| formula | system | theory | remark | Δγ_GB (specific resistance change from the clean GB) [fΩ m²] | resistance–area product (RA) [fΩ m²] | average electron reflection coefficient [%] | areal Landauer conductance [×10¹⁵ S/m²] |
|---|---|---|---|---|---|---|---|
| O at the Σ5 (310)[001] symmetric tilt grain boundary in bcc Mo | interstitial, 6.37 solute atoms per nm² | PBEsol + Landauer transport | the same calculation in r2SCAN missed its lab check on pure metals' clean boundaries | 0.302 | 0.939 | 54.3 | 0.5783 |